Simulation summary

crystal & space group & functional & result \\
\hline
YVO4 & I41/amd & an optimally tuned hybrid (PBE-based, with a spin-orbit correction) & calculated excess of the least direct gap over the band gap, by the optimally tuned hybrid 0.00 eV \\
LiK2Sb3O9 & P-3, No. 147 & an optimally tuned hybrid (PBE-based, with a spin-orbit correction) & calculated excess of the least direct gap over the band gap, by the optimally tuned hybrid 0.12 eV \\
GaAs (gallium monoarsenide) & - & an optimally tuned hybrid (PBE-based, with a spin-orbit correction) & calculated excess of the least direct gap over the band gap, by the optimally tuned hybrid 0.00 eV \\
cooperite (platinous sulfide) & - & an optimally tuned hybrid (PBE-based, with a spin-orbit correction) & calculated excess of the least direct gap over the band gap, by the optimally tuned hybrid 0.14 eV \\
SrLiP & P6_3/mmc, No. 194 & an optimally tuned hybrid (PBE-based, with a spin-orbit correction) & calculated excess of the least direct gap over the band gap, by the optimally tuned hybrid 0.10 eV \\
AgLuCaTe3 & R3m, No. 160 & an optimally tuned hybrid (PBE-based, with a spin-orbit correction) & calculated excess of the least direct gap over the band gap, by the optimally tuned hybrid 1.04 eV \\
LiBePO4 (lithium beryllium phosphate) & R3, No. 146 & an optimally tuned hybrid (PBE-based) & calculated excess of the least direct gap over the band gap, by the optimally tuned hybrid 0.11 eV; tuned share of exact exchange at short range 37.1 %; spread of the Wannier function that it's tuned on 1.47 Å² \\
LaBN2 & P-1 & an optimally tuned hybrid (PBE-based, with a spin-orbit correction) & calculated excess of the least direct gap over the band gap, by the optimally tuned hybrid 0.21 eV \\
rhombohedral Sn2K2O3 & - & an optimally tuned hybrid (PBE-based, with a spin-orbit correction) & calculated excess of the least direct gap over the band gap, by the optimally tuned hybrid 0.00 eV \\
WTeO6 & Imma, No. 74 & an optimally tuned hybrid (PBE-based, with a spin-orbit correction) & calculated excess of the least direct gap over the band gap, by the optimally tuned hybrid 0.29 eV \\
langasite-type TaAl3Sr3Si2O14 & - & an optimally tuned hybrid (PBE-based, with a spin-orbit correction) & calculated excess of the least direct gap over the band gap, by the optimally tuned hybrid 0.05 eV \\
SiO2 (silicon(IV) oxide) & I-43m, No. 217 & an optimally tuned hybrid (PBE-based) & calculated excess of the least direct gap over the band gap, by the optimally tuned hybrid 0.20 eV; tuned share of exact exchange at short range 39.6 %; spread of the Wannier function that it's tuned on 1.24 Å² \\
TaScLuLiO6 & Pm, No. 6 & an optimally tuned hybrid (PBE-based, with a spin-orbit correction) & calculated excess of the least direct gap over the band gap, by the optimally tuned hybrid 0.00 eV \\
BaO (baria) & Amm2, No. 38 & an optimally tuned hybrid (PBE-based, with a spin-orbit correction) & calculated excess of the least direct gap over the band gap, by the optimally tuned hybrid 0.24 eV \\
TlPbI3 (thallium lead triiodide) & Cmcm, No. 63 & an optimally tuned hybrid (PBE-based, with a spin-orbit correction) & calculated excess of the least direct gap over the band gap, by the optimally tuned hybrid 0.00 eV \\
Mg2SiO4 & Pbam & an optimally tuned hybrid (PBE-based) & calculated excess of the least direct gap over the band gap, by the optimally tuned hybrid 0.00 eV; tuned share of exact exchange at short range 33.1 %; spread of the Wannier function that it's tuned on 0.84 Å² \\
calcium metaborate(II) & - & an optimally tuned hybrid (PBE-based) & calculated excess of the least direct gap over the band gap, by the optimally tuned hybrid 0.00 eV; tuned share of exact exchange at short range 35.9 %; spread of the Wannier function that it's tuned on 0.85 Å² \\
ordered Ga0.75Al0.25N & Pmn2_1, No. 31 & an optimally tuned hybrid (PBE-based, with a spin-orbit correction) & calculated excess of the least direct gap over the band gap, by the optimally tuned hybrid 0.00 eV \\